{"compound": "La4YAl3O12", "space_group": "P-1, no. 2", "method": "r2SCAN meta-GGA", "E_mix (ref. LaYO3 and LaAlO3, both Pnma) [meV per atom]": 71.62}